Calculated properties

Cs<sub>3</sub>BiO<sub>3</sub> (P2<sub>1</sub>3) / an optimally tuned hybrid with spin-orbit coupling / calculated band gap 5.03 eV
CsBa3(CN2)(N3)F4 (Cmme), (001) surface / DD-RSH-CAM, as a correction to r2SCAN+rVV10 / ionisation energy by DD-RSH-CAM 3.42 eV / electron affinity by DD-RSH-CAM -2.52 eV
Pt2GaGeSe8 (P2/m) / r2SCAN+D4 / shear modulus 26 GPa / Young's modulus 67 GPa
Rb<sub>2</sub>Pd<sub>3</sub>S<sub>4</sub> (Fmmm) / r2SCANh / formation energy -0.91 eV per atom
Co<sub>4</sub>Ge (P2<sub>1</sub>3) / DFT (r2SCAN) / density 8.87 g/cm³ / energy above competing phases 109 meV/atom / cohesive energy 4.49 eV/atom / states at Fermi level 0.80 per eV per atom
Hf3Ta2Ge2As2 (Pnma) / DFT (r2SCAN) / calculated band gap 0.00 eV
ThPaO<sub>4</sub> (Fd-3m) / DFT (r2SCAN) / formation energy -4.00 eV per atom
Cu<sub>2</sub>V<sub>4</sub>O<sub>11</sub> (C2/m) / r2SCAN+U / formation energy -2.00 eV per atom